Calculated properties

NTi (space group Fm-3m), ordered alloy formed by replacing 1 out of every 8 Ti atoms with V, neutral Ti7VN8 cell of symmetry Fm-3m, in tension along [100], other stresses relaxed
functional: r2SCAN
V-N bond length (most elongated bond of this type) under a tensile strain of 0%: 2.121 angstrom
V-N bond length (most elongated bond of this type) under a tensile strain of 1%: 2.143 angstrom
V-N bond length (most elongated bond of this type) under a tensile strain of 2.5%: 2.176 angstrom
V-N bond length (most elongated bond of this type) under a tensile strain of 5%: 2.231 angstrom
V-N bond length (most elongated bond of this type) under a tensile strain of 7.5%: 2.286 angstrom
V-N bond length (most elongated bond of this type) under a tensile strain of 10%: 2.342 angstrom